Calculated properties

Formula  Case  Theory  Remark  Result
W substituting for Al at the Σ5 (310)[001] symmetric tilt grain boundary in L12 Al3Sc  substituting for Al 3.3 Å from the boundary plane, one solute atom per 1.06 nm²  r2SCAN  not checked against measurements  E$_{seg}$ vs. substitutional solute in bulk Al$_3$Sc (E$_{seg}$ < 0: segregation favored) -0.35 eV
S occupying Sc sites at the coincidence-lattice interface of Al$_3$Sc(111) against N-terminated TiN(111)  solute coverage 1 atom per 0.87 nm², 1:4 coincidence cell, 0° rotation, TiN strained -3.4% and -3.4%  r2SCAN  not checked against measurements; an idealized interface, with no sites tried inside the TiN  E$_{seg}$,min (from a substitutional site in bulk Al$_3$Sc, negative if bound) -0.94 eV
S substituting for Al at the coincidence interface of Al3Sc(111) with Ta-terminated WC-type TaN(0001)  one solute atom per 0.87 nm², matched at 1:4 surface cells, rotated by 0°, TaN strained by -1.6% and -1.6%  r2SCAN  not checked against measurements; an idealized interface, with no sites tried inside the TaN  E$_{seg}$,min (from a substitutional site in bulk Al$_3$Sc, negative if bound) -0.33 eV